Simulation summary

Q: What does DFT (PBEsol) give for cubic YMg [Pm-3m, cubic] (at the lattice parameters of YZn)?
A: The K0 is 81 GPa.

Q: What does optB88-vdW give for tetragonal LaIrP [I41md, tetragonal]?
A: The computed bandgap energy is 0.00 eV.
Experimentally, LaIrP (I41md) has a band gap of 0 eV (a metal, no gap).